hydroxyl-covered (0001) face of hexagonal La₂O₃ with an areal density of 10.0 OH nm⁻², reaction O-H* + ZrCp(NMe2)3 → O-Zr(C5H5)(NMe2)2* + HNMe2 (first ligand exchange), 1.20 nm² surface cell; rev-vdW-DF2//r2SCAN+rVV10 (remark: r2SCAN+rVV10 missed its lab check on barriers; the path ends above the lowest product, and the step's own rise may be far lower); overall barrier (largest rise from any state to a later one, desorption included) 0.44 eV
InF3(01-12), ligand transfer F* + BBr3 → Br* + BFBr2, which hands Br to a top In atom (originally bonded to 6 F), 1.17 nm² cell; RPBE//r2SCAN+rVV10 (remark: r2SCAN+rVV10 missed its lab check on barriers; a more strongly bound state lies off this path; includes a rearrangement after desorption; no saddle was found); overall barrier (largest rise from any state to a later one, desorption included) 0.25 eV